We ran PBE0-D3(BJ)/SMD//B3LYP-D4 with 12 explicit outer waters on the aqueous equilibrium [Al(SO4)(H2O)5]⁺ + SO4²⁻ ⇌ [Al(SO4)2(H2O)4]⁻ + H2O (ligand, in any protonation state: sulfate) (remark: the same calculation in ωB97M-V/SMD missed its lab check; the method's mean absolute error on like measurements is 2.2 log units) and found that its log10 of the stability constant at 25 °C is 2.8.
We ran r2SCAN-D4/SMD//B3LYP-D4 with 12 explicit outer waters on the formation of [Cu(C2H4NO2)(H2O)4]⁺ from [Cu(H2O)6]²⁺ and C2H4NO2⁻ with release of 2 H2O in aqueous solution (ligand, in any protonation state: glycinate) (remark: the same calculation in ωB97M-V/SMD missed its lab check; the method's mean absolute error on like measurements is 1.9 log units) and found that its log10 of the stability constant at 25 °C is 11.5.
When [VF(H2O)5]²⁺ + F⁻ = [VF2(H2O)4]⁺ + H2O in aqueous solution is calculated with r2SCAN-D4/SMD//B3LYP-D4 with 12 explicit outer waters (remark: the same calculation in ωB97M-V/SMD missed its lab check; the method's mean absolute error on like measurements is 1.9 log units), the log10 of the stability constant at 25 °C is 6.0.
We ran PBE0-D3(BJ)/SMD//B3LYP-D4 with no outer waters on the aqueous equilibrium [Cu(H2O)6]²⁺ + C6H5O7³⁻ ⇌ [Cu(C6H5O7)(H2O)3]⁻ + 3 H2O (ligand, in any protonation state: citrate) (remark: the same calculation in ωB97M-V/SMD missed its lab check; the method's mean absolute error on like measurements is 8.8 log units) and found that its log10 of the stability constant at 25 °C is 23.2.
We ran PBE0-D3(BJ)/SMD//B3LYP-D4 with 12 explicit outer waters on the reaction [Cr(H2O)6]³⁺ + C3H2O4²⁻ ⇌ [Cr(C3H2O4)(H2O)4]⁺ + 2 H2O in aqueous solution (ligand, in any protonation state: malonate) (remark: the same calculation in ωB97M-V/SMD missed its lab check; the method's mean absolute error on like measurements is 2.2 log units) and found that its log10 of the stability constant at 25 °C is 15.3.
We ran ωB97M-V/C-PCM//B3LYP-D4 with no outer waters on the complex formation step C2H3N3 + [Ru(H2O)6]³⁺ ⇌ [Ru(C2H3N3)(H2O)5]³⁺ + H2O in aqueous medium (ligand, in any protonation state: 1,2,3-triazole) (remark: the same calculation in ωB97M-V/SMD missed its lab check) and found that its log10 of the stability constant at 25 °C is 12.6.
When the reaction of [Sn(NH3)2(H2O)2]²⁺ with NH3 in water to give [Sn(NH3)3(H2O)2]²⁺ is calculated with PBE0-D3(BJ)/SMD//B3LYP-D4 with 12 explicit outer waters (remark: the same calculation in ωB97M-V/SMD missed its lab check; the method's mean absolute error on like measurements is 2.2 log units), the log10 of the stability constant at 25 °C is 2.4.
When the aqueous equilibrium [In(C2O4)(H2O)4]⁺ + C2O4²⁻ ⇌ [In(C2O4)2(H2O)2]⁻ + 2 H2O (ligand, in any protonation state: oxalate) is calculated with LC-ωPBE-D3(BJ)/SMD//B3LYP-D4 with no outer waters (remark: the same calculation in ωB97M-V/SMD missed its lab check; the method's mean absolute error on like measurements is 8.8 log units), the log10 of the stability constant at 25 °C is 17.7.
When the aqueous equilibrium [Cd(HO2)(H2O)5]⁺ + HO2⁻ ⇌ [Cd(HO2)2(H2O)4] + H2O (ligand, in any protonation state: peroxide) is calculated with DLPNO-CCSD(T)/CBS//B3LYP-D4 plus ωB97M-V/SMD solvation with no outer waters (remark: the same calculation in ωB97M-V/SMD missed its lab check; the method's mean absolute error on like measurements is 9.5 log units; a structure keeps a stray imaginary mode), the log10 of the stability constant at 25 °C is 7.5.
When the formation of [Cu(C3H2O4)(H2O)2]⁻ from [Cu(H2O)4]⁺ and C3H2O4²⁻ in aqueous solution with release of 2 H2O (ligand, in any protonation state: malonate) is calculated with PBE0-D3(BJ)/SMD//B3LYP-D4 with 12 explicit outer waters (remark: the same calculation in ωB97M-V/SMD missed its lab check; the method's mean absolute error on like measurements is 2.2 log units), the log10 of the stability constant at 25 °C is 4.2.
We ran ωB97M-V/SMD//B3LYP-D4 with no outer waters on the formation of dissolved [Mg(SO4)(H2O)5] from [Mg(H2O)6]²⁺ and SO4²⁻ in water with release of H2O (ligand, in any protonation state: sulfate) (remark: this method missed its lab check; the method's mean absolute error on like measurements is 8.1 log units) and found that its log10 of the stability constant at 25 °C is 8.5 and its ΔrG° at 25 °C is -48.4 kJ/mol.
We ran ωB97M-V/SMD//B3LYP-D4 with 12 explicit outer waters on the complexation reaction [Cu(CH2N5)(H2O)] + CH2N5⁻ → [Cu(CH2N5)2]⁻ + H2O in water (ligand, in any protonation state: 5-aminotetrazolate) (remark: this method missed its lab check; the method's mean absolute error on like measurements is 1.8 log units) and found that its log10 of the stability constant at 25 °C is 7.0 and its ΔrG° at 25 °C is -40.1 kJ/mol.
We ran ωB97M-V/C-PCM//B3LYP-D4 with no outer waters on the reaction [Fe(H2O)6]³⁺ + C2O4²⁻ ⇌ [Fe(C2O4)(H2O)4]⁺ + 2 H2O in aqueous solution (ligand, in any protonation state: oxalate) (remark: the same calculation in ωB97M-V/SMD missed its lab check) and found that its log10 of the stability constant at 25 °C is 39.2.
When the reaction of [Ga(H2O)6]³⁺ with C2H2N3⁻ in water to give [Ga(C2H3N3)(OH)(H2O)4]²⁺ and H2O (ligand, in any protonation state: 1,2,3-triazole) is calculated with ωB97M-V/SMD//B3LYP-D4 with 12 explicit outer waters (remark: this method missed its lab check; the method's mean absolute error on like measurements is 1.8 log units), the log10 of the stability constant at 25 °C is 7.3 and the ΔrG° at 25 °C is -41.8 kJ/mol.
We ran r2SCAN-D4/SMD//B3LYP-D4 with no outer waters on the reaction [Cu(H2O)4]⁺ + C3H3N2⁻ ⇌ [Cu(C3H4N2)(OH)] + 3 H2O in aqueous solution (ligand, in any protonation state: imidazole) (remark: the same calculation in ωB97M-V/SMD missed its lab check; the method's mean absolute error on like measurements is 8.8 log units) and found that its log10 of the stability constant at 25 °C is 21.6.
When the aqueous equilibrium [MoF4(H2O)2]⁻ + F⁻ ⇌ [MoF5(H2O)]²⁻ + H2O is calculated with r2SCAN-D4/SMD//B3LYP-D4 with 12 explicit outer waters (remark: the same calculation in ωB97M-V/SMD missed its lab check; the method's mean absolute error on like measurements is 1.9 log units), the log10 of the stability constant at 25 °C is -3.0.